Computed values

Compound; Space group; System; Method; Remark; Result
ordered FeGa₀.₅Al₀.₅; P4/mmm, #123; neutral aluminum on the iron site, 32 atoms/cell; r2SCAN; doubtful; "density of states N(E) averaged over approximately E_F ± 0.4 eV 0.611 states/eV per atom; spin polarization near E_F -51.23 %; total magnetic moment per cell 17.3 Bohr magnetons; largest atomic spin magnetic moment 2.064 Bohr magnetons"
Ca₂Ni₄ZnP₃; C222, #21; selenium-for-phosphorus substitution (5-fold site), 1 of 9 replaced; r2SCAN; -; substitutional energy 0.12 eV
Co₂NiPt₂; Amm2, #38; -; HSE06; doubtful: it includes the strain energy of another functional's geometry; E_f -0.33 eV/atom
W2TiSiC4; P3m1; -; PET-MAD-S 1.6 (machine-learned potential); -; "G_Hill 71.90 GPa; modulus of elasticity (Hill average) 193.0 GPa; elastic stiffness constant C11 281.9 GPa; elastic stiffness constant C12 120.5 GPa; elastic stiffness constant C13 177.3 GPa; elastic stiffness constant C33 375.5 GPa"